DFT results

compound & symmetry & case & functional & result \\
\hline
ScHSSe & Cmc2$_1$ & +3% biaxial strain in the (010) plane & r2SCAN+D3(BJ) & cell volume per atom 22.3 Å³/atom \\
In7GaSe4S4 & P3m1 & +1.5% uniaxial strain along [0001], other dimensions held & r2SCAN+D4 & theoretical E$_g$ 1.13 eV \\